Simulation summary

orthorhombic Ti₃Rh (Cmcm, no. 63), (001) facet, d_slab = 13.1 Å by rev-vdW-DF2 → vacuum work function 4.4 eV
hexagonal TiPdSi (P-62m, no. 189), (10-10) facet, d_slab = 14.7 Å by MS-B86bl → vacuum work function 4.3 eV
hexagonal Hf₂Co₃Ge (P6₃/mmc, no. 194), (10-10) facet, d_slab = 12.9 Å by r2SCAN → vacuum work function 4.1 eV
orthorhombic BaSrGe₃ (Cmcm, no. 63), (001) facet, d_slab = 6.3 Å by rev-vdW-DF2 → vacuum work function 3.3 eV
Mg₃RhCu₂In₃, slab cut parallel to the (10-10) plane, around 13 Å in thickness, indices relative to the ordered structure's axes by HSE06 → vacuum work function 4.0 eV
tetragonal Nb₄Ru₅Zn (P4/mmm, no. 123), (110) facet, d_slab = 6.7 Å by r²SCAN+D3(BJ)-ATM → vacuum work function 4.6 eV
tetragonal ZrTiSi (P4/nmm, no. 129), (100) facet, d_slab = 5.6 Å by PBEsol → vacuum work function 3.8 eV
orthorhombic PtAu₃ (Pmmm, no. 47), (110) facet, d_slab = 9.3 Å by TM → vacuum work function 5.4 eV
trigonal Sc₂CuGa₃ (P3m1, no. 156), (11-20) facet, d_slab = 10.5 Å by HSE06 → vacuum work function 4.3 eV
Co₂N, slab cut parallel to the (100) plane, with a thickness of about 8 Å by vdW-DF3-opt2 → vacuum work function 4.8 eV
monoclinic La₂NiAu₂ (C2/m, no. 12), (001) facet, d_slab = 10.5 Å by r²SCAN+rVV10 → vacuum work function 3.0 eV
UFe2Si2 (I4/mmm), (100) surface, 3.9 Å film by PBEsol → vacuum work function 4.4 eV
TaRu₃, slab cut parallel to the (0001) plane, with a thickness of about 9 Å by HSE06 → vacuum work function 4.5 eV
V2O3 (R-3), (11-20) surface, 9.5 Å film by PBEsol → vacuum work function 4.5 eV; vs expt.: V2O3 (R-3c): work function 4.9 eV (average for clean surface)
Fe5Al2 (R-3m), (10-11) surface, 10.2 Å film by r2SCAN → vacuum work function 4.1 eV
rhombohedral Sc₄AgCu₂Ga (R-3m, no. 166), (10-10) facet, d_slab = 6.7 Å by PBEsol → vacuum work function 3.4 eV
tetragonal FeCoNi (P4/mmm, no. 123), (110) facet, d_slab = 6.9 Å by r2SCAN → vacuum work function 4.4 eV
tetragonal Ta₂Nb (I4/mmm, no. 139), (100) facet, d_slab = 8.2 Å by r2SCAN → vacuum work function 3.6 eV
tetragonal SrRhSn (P4/nmm, no. 129), (100) facet, d_slab = 9.0 Å by MS-PBEl → vacuum work function 3.0 eV
trigonal PdNi₃GeSi (P3m1, no. 156), (11-20) facet, d_slab = 7.9 Å by r2SCAN → vacuum work function 5.0 eV
cubic RuRhAl₂ (Fm-3m, no. 225), (110) facet, d_slab = 4.2 Å by r2SCAN → vacuum work function 4.8 eV
tetragonal RuRh₂Pt (I4/mmm, no. 139), (100) facet, d_slab = 9.5 Å by OFR2 → vacuum work function 5.1 eV
monoclinic HfNbCoSi₂ (C2/m, no. 12), (010) facet, d_slab = 7.6 Å by HSE06 → vacuum work function 4.4 eV
monoclinic Pd₂Au₃CuSn₆ (C2/m, no. 12), (110) facet, d_slab = 8.2 Å by PBEsol → vacuum work function 4.5 eV
tetragonal Sr₃Ca₄Zn (P4/mmm, no. 123), (110) facet, d_slab = 5.5 Å by LDA (remark: doubtful) → vacuum work function 1.5 eV
tetragonal Ta₄WRu (P4/mmm, no. 123), (110) facet, d_slab = 9.0 Å by r2SCAN → vacuum work function 4.7 eV
Ge3C (Imm2), (010) surface, 11.8 Å film by r2SCAN → vacuum work function 4.7 eV
Nb2Te3 (C2/m), (010) surface, 7.3 Å film by HSE06 → vacuum work function 4.7 eV
rhombohedral NiAgAl₃ (R3m, no. 160), (11-20) facet, d_slab = 7.1 Å by LDA → vacuum work function 4.3 eV
Au₂Al, slab cut parallel to the (110) plane, ~8 Å thick, outermost Al replaced by Mg by LDA (remark: doubtful) → vacuum work function 4.5 eV
Ca₂Pd₂Cu, slab cut parallel to the (100) plane, ~7 Å thick, indexed on the ordered crystal's axes, outermost Ca replaced by Mg by PBEsol → vacuum work function 4.1 eV
trigonal SrAl₂H₂ (P-3m1, no. 164), (11-20) facet, d_slab = 11.3 Å by PBEsol → vacuum work function 3.8 eV